Calculated properties

With PBEsol, we obtain for GaAlN2 [P2/m] a shortest distance from Ga to another atom of 2.077 Å.